DFT results

At the r2SCAN level, a dilute Re solute in Ta2N (P-31m) shows a ΔH_sol(Re on Ta site) of 1.70 eV, an enthalpy of solution of Re substituting for Ta at the solubility limit of 2.33 eV, a relaxation volume of Re on the Ta site of -2.4 Å3 and a solute–vacancy binding energy of Re substituting for Ta of 1.00 eV.